Computed values

We ran r2SCAN meta-GGA on CaMg$_2$Zn$_2$Ga$_2$ (R-3m) and found that its zz component of the Ga electric-field-gradient tensor in its principal axis system is 2.37 ×10²¹ V/m², its η$_Q$(Ga) is 0.00, its Ga quadrupolar coupling constant C$_Q$ (absolute value) is 9.80 MHz and its maximum gallium nuclear quadrupole resonance (NQR) frequency is 4.90 MHz.